bare tetragonal SrTiO3(001), TiO2-ended, ordered monolayer of the carboxylic acid C7H6O2 (R-COOH → RCOO* + H*, R = phenyl, H* on a surface anion), 3.3 molecules/nm², 1 per cell by r2SCAN+rVV10 on rev-vdW-DF2 geometries (remark: this kind of calculation missed its lab check; such changes were mostly too negative) → work function shift relative to the uncoated surface, from the vacuum potential step in the absence of band bending -1.11 eV
pristine (110) surface of rutile SnO2, ordered monolayer of the phosphonic acid C2H7O3P (R-PO(OH)2 → RPO3H* + H*, R = ethyl, H* on a surface anion), 4.66 molecules/nm², 2 per cell by optB88-vdW on rev-vdW-DF2 geometries (remark: this kind of calculation missed its lab check; sensitive to the slab's thickness; such changes were mostly too negative; not every molecule is bonded to the surface) → work function shift relative to the uncoated surface, from the vacuum potential step in the absence of band bending -2.02 eV
bare α-Al2O3(1-102), ordered monolayer of the amine C4H11N (R-NH2 → RNH2*, R = butyl), 4.11 molecules per nm², 1 per cell by optB88-vdW on rev-vdW-DF2 geometries (remark: this kind of calculation missed its lab check; such changes were mostly too negative) → work function shift relative to the uncoated surface, from the vacuum potential step in the absence of band bending -2.23 eV
clean aluminum (111) surface, ordered monolayer of the sulfonic acid C18H38O3S (R-SO3H → RSO3* + ½ H2, R = octadecyl), 4.84 molecules/nm², 1 per cell by optB88-vdW on rev-vdW-DF2 geometries (remark: this kind of calculation missed its lab check; such changes were mostly too negative; noisy by about 0.05 eV; a thicker slab binds a little more weakly) → coating-induced work function change -1.89 eV